DFT results

Q: What does GGA-PBEsol give for La2Ge2Te (R-3m)?
A: The length of lattice vector a is 4.379 Å, the c lattice constant is 24.44 Å, the mass density is 6.759 g/cc and the average nearest-neighbour interatomic distance is 2.933 Å.

Task: estimate the r²SCAN result for tetragonal BeCdSn2Sb4 (I-42m).
Answer: average volume per atom 31.3 Å³/atom

Q: What does PET-OMat-S (machine-learned potential) give for orthorhombic Ga3BP4 (Amm2) (remark: without LO-TO splitting)?
A: The highest phonon wavenumber at q = 0 (without LO–TO splitting) is 607 1/cm.

Task: estimate the HSE result for cubic ScMoV4 (F-43m) (remark: without LO-TO splitting).
Answer: highest phonon wavenumber at q = 0 (without LO–TO splitting) 285 1/cm